Calculated properties

CrFeCoNi (space group Pmm2) was studied in MACE-MPA-0 (machine-learned potential), where its V/N equals 11.2 A^3/atom.
Within PBE+D3(BJ), rock-salt InSe (space group Fm-3m) is found to have an average DOS within approximately ±0.2 eV of the Fermi level of 0.487 states/eV per atom, a mean carrier speed at the Fermi energy of 8.612 10⁵ m/s, a Hill-averaged shear modulus GH of 14.94 GPa, an E_VRH of 41.25 GPa and an energy relative to the C2/m phase of 33.18 meV atom⁻¹.
Within vdW-DF-cx, PdAs2 (palladium diarsenide) (space group #139) (+2.4% isotropic strain within the (001) plane) is found to have a wavenumber of the lowest-lying optical phonon at the Brillouin zone centre (negative if imaginary) of 33.64 cm^-1.
Sc2In2GaN5 (space group #160) was studied in DFT (PBEsol), where its harmonic mean of the directional hole effective masses equals 0.440 m0.
B2 CoFe (space group #221) was studied in PET-OMat-S (machine-learned potential), where its Hill-averaged shear modulus GH equals 78.63 GPa, its E_VRH equals 205.7 GPa, its C11 equals 232.4 GPa, its C12 equals 151.6 GPa and its C44 equals 122.5 GPa.
WNi2Al (space group #225) was studied in PET-OMAD-S (machine-learned potential), where its wavenumber of the lowest-lying optical phonon at the Brillouin zone centre (negative if imaginary) equals 139.1 cm^-1.
ordered Na0.5Li0.5S (space group #194) was studied in DFT (PBE), where its E − E(P3m1 order, 50% unlike pairs) equals 25.91 meV atom⁻¹.
Within DFT (PBEsol), low cristobalite (silica) (under 7.5 GPa) (remark: doubtful) is found to have a harmonic mean of the directional hole effective masses of 1.712 m0.